We ran PBEsol, harmonic on rhombohedral LiNdSe2 (R-3m, No. 166) (element: Li) and found that its lowest optical phonon at Γ (negative if imaginary) by PBEsol is 114 cm⁻¹, its highest phonon at Γ without the LO shift by PBEsol is 244 cm⁻¹, its lowest phonon among the waves that double the cell (negative if imaginary) by PBEsol is 32 cm⁻¹, its most imaginary phonon (negative, or 0 if there is none) by PBEsol is 0 cm⁻¹, its top of the phonon spectrum by PBEsol is 296 cm⁻¹ and its mean phonon frequency by PBEsol is 136 cm⁻¹.

We ran PBEsol, harmonic on tetragonal Be2BPN4 (I-4, No. 82) and found that its lowest optical phonon at Γ (negative if imaginary) by PBEsol is 517 cm⁻¹, its highest phonon at Γ without the LO shift by PBEsol is 948 cm⁻¹, its lowest phonon among the waves that double the cell (negative if imaginary) by PBEsol is 297 cm⁻¹, its most imaginary phonon (negative, or 0 if there is none) by PBEsol is 0 cm⁻¹, its top of the phonon spectrum by PBEsol is 1138 cm⁻¹ and its mean phonon frequency by PBEsol is 694 cm⁻¹.

When cubic Li2RhPb (F-43m, No. 216) is calculated with PBEsol, harmonic, the lowest optical phonon at Γ (negative if imaginary) by PBEsol is 144 cm⁻¹, the highest phonon at Γ without the LO shift by PBEsol is 374 cm⁻¹, the lowest phonon among the waves that double the cell (negative if imaginary) by PBEsol is 42 cm⁻¹, the most imaginary phonon (negative, or 0 if there is none) by PBEsol is 0 cm⁻¹, the top of the phonon spectrum by PBEsol is 388 cm⁻¹ and the mean phonon frequency by PBEsol is 210 cm⁻¹.

When BaMg5Sb4 (I-4m2) (element: Ba) is calculated with PBEsol, harmonic, the lowest optical phonon at Γ (negative if imaginary) by PBEsol is 25 cm⁻¹, the highest phonon at Γ without the LO shift by PBEsol is 284 cm⁻¹, the lowest phonon among the waves that double the cell (negative if imaginary) by PBEsol is 14 cm⁻¹, the most imaginary phonon (negative, or 0 if there is none) by PBEsol is 0 cm⁻¹, the top of the phonon spectrum by PBEsol is 306 cm⁻¹ and the mean phonon frequency by PBEsol is 148 cm⁻¹.

We ran PBEsol, harmonic on cubic silver bismuth ditelluride (Fd-3m, No. 227) (element: Ag) and found that its lowest optical phonon at Γ (negative if imaginary) by PBEsol is 24 cm⁻¹, its highest phonon at Γ without the LO shift by PBEsol is 121 cm⁻¹, its lowest phonon among the waves that double the cell (negative if imaginary) by PBEsol is 24 cm⁻¹, its most imaginary phonon (negative, or 0 if there is none) by PBEsol is 0 cm⁻¹, its top of the phonon spectrum by PBEsol is 129 cm⁻¹ and its mean phonon frequency by PBEsol is 77 cm⁻¹.

When LiRhSe2 (P-3m1) is calculated with PBEsol, harmonic, the lowest optical phonon at Γ (negative if imaginary) by PBEsol is 182 cm⁻¹, the highest phonon at Γ without the LO shift by PBEsol is 306 cm⁻¹, the lowest phonon among the waves that double the cell (negative if imaginary) by PBEsol is 42 cm⁻¹, the most imaginary phonon (negative, or 0 if there is none) by PBEsol is 0 cm⁻¹, the top of the phonon spectrum by PBEsol is 354 cm⁻¹ and the mean phonon frequency by PBEsol is 193 cm⁻¹.

When orthorhombic Be3(BO3)F3 (Cmc2_1, No. 36) is calculated with PBEsol, harmonic, the lowest optical phonon at Γ (negative if imaginary) by PBEsol is 66 cm⁻¹, the highest phonon at Γ without the LO shift by PBEsol is 1394 cm⁻¹, the lowest phonon among the waves that double the cell (negative if imaginary) by PBEsol is 29 cm⁻¹, the most imaginary phonon (negative, or 0 if there is none) by PBEsol is 0 cm⁻¹, the top of the phonon spectrum by PBEsol is 1400 cm⁻¹ and the mean phonon frequency by PBEsol is 571 cm⁻¹.

We ran PBEsol, harmonic on NaZnSb (P63/mmc) (element: Na) and found that its lowest optical phonon at Γ (negative if imaginary) by PBEsol is -19 cm⁻¹, its highest phonon at Γ without the LO shift by PBEsol is 221 cm⁻¹, its lowest phonon among the waves that double the cell (negative if imaginary) by PBEsol is 27 cm⁻¹, its most imaginary phonon (negative, or 0 if there is none) by PBEsol is -19 cm⁻¹ and its top of the phonon spectrum by PBEsol is 235 cm⁻¹.

We ran PBEsol, harmonic on KCaPd2H6 (Fm-3m) (element: H) and found that its lowest optical phonon at Γ (negative if imaginary) by PBEsol is 156 cm⁻¹, its highest phonon at Γ without the LO shift by PBEsol is 1163 cm⁻¹, its lowest phonon among the waves that double the cell (negative if imaginary) by PBEsol is 102 cm⁻¹, its most imaginary phonon (negative, or 0 if there is none) by PBEsol is 0 cm⁻¹, its top of the phonon spectrum by PBEsol is 1216 cm⁻¹ and its mean phonon frequency by PBEsol is 590 cm⁻¹.

We ran PBEsol, harmonic on tetragonal BaTaPN4 (I-4, No. 82) and found that its lowest optical phonon at Γ (negative if imaginary) by PBEsol is 35 cm⁻¹, its highest phonon at Γ without the LO shift by PBEsol is 1136 cm⁻¹, its lowest phonon among the waves that double the cell (negative if imaginary) by PBEsol is -56 cm⁻¹, its most imaginary phonon (negative, or 0 if there is none) by PBEsol is -56 cm⁻¹ and its top of the phonon spectrum by PBEsol is 1174 cm⁻¹.

When NaCaYF6 (P3) is calculated with PBEsol, harmonic, the lowest optical phonon at Γ (negative if imaginary) by PBEsol is 76 cm⁻¹, the highest phonon at Γ without the LO shift by PBEsol is 424 cm⁻¹, the lowest phonon among the waves that double the cell (negative if imaginary) by PBEsol is 77 cm⁻¹, the most imaginary phonon (negative, or 0 if there is none) by PBEsol is 0 cm⁻¹, the top of the phonon spectrum by PBEsol is 465 cm⁻¹ and the mean phonon frequency by PBEsol is 254 cm⁻¹.

We ran PBEsol, harmonic on tetragonal Li2YScO4 (I-4m2, No. 119) and found that its lowest optical phonon at Γ (negative if imaginary) by PBEsol is 52 cm⁻¹, its highest phonon at Γ without the LO shift by PBEsol is 551 cm⁻¹, its lowest phonon among the waves that double the cell (negative if imaginary) by PBEsol is -33 cm⁻¹, its most imaginary phonon (negative, or 0 if there is none) by PBEsol is -47 cm⁻¹ and its top of the phonon spectrum by PBEsol is 718 cm⁻¹.

We ran PBEsol, harmonic on KNi2P2 (I4/mmm) and found that its lowest optical phonon at Γ (negative if imaginary) by PBEsol is 114 cm⁻¹, its highest phonon at Γ without the LO shift by PBEsol is 360 cm⁻¹, its lowest phonon among the waves that double the cell (negative if imaginary) by PBEsol is 49 cm⁻¹, its most imaginary phonon (negative, or 0 if there is none) by PBEsol is 0 cm⁻¹, its top of the phonon spectrum by PBEsol is 360 cm⁻¹ and its mean phonon frequency by PBEsol is 207 cm⁻¹.

When rhombohedral calcium hafnium oxide (R3c, No. 161) is calculated with PBEsol, harmonic, the lowest optical phonon at Γ (negative if imaginary) by PBEsol is 159 cm⁻¹, the highest phonon at Γ without the LO shift by PBEsol is 782 cm⁻¹, the lowest phonon among the waves that double the cell (negative if imaginary) by PBEsol is 81 cm⁻¹, the most imaginary phonon (negative, or 0 if there is none) by PBEsol is 0 cm⁻¹, the top of the phonon spectrum by PBEsol is 782 cm⁻¹ and the mean phonon frequency by PBEsol is 320 cm⁻¹.

We ran PBEsol, harmonic on tetragonal SrY2BeO5 (I4/mcm, No. 140) and found that its lowest optical phonon at Γ (negative if imaginary) by PBEsol is 91 cm⁻¹, its highest phonon at Γ without the LO shift by PBEsol is 716 cm⁻¹, its lowest phonon among the waves that double the cell (negative if imaginary) by PBEsol is 94 cm⁻¹, its most imaginary phonon (negative, or 0 if there is none) by PBEsol is 0 cm⁻¹, its top of the phonon spectrum by PBEsol is 838 cm⁻¹ and its mean phonon frequency by PBEsol is 352 cm⁻¹.

We ran PBEsol, harmonic on rhombohedral Rb3AgC4 (R-3m, No. 166) and found that its lowest optical phonon at Γ (negative if imaginary) by PBEsol is 54 cm⁻¹, its highest phonon at Γ without the LO shift by PBEsol is 1891 cm⁻¹, its lowest phonon among the waves that double the cell (negative if imaginary) by PBEsol is 16 cm⁻¹, its most imaginary phonon (negative, or 0 if there is none) by PBEsol is 0 cm⁻¹, its top of the phonon spectrum by PBEsol is 1891 cm⁻¹ and its mean phonon frequency by PBEsol is 303 cm⁻¹.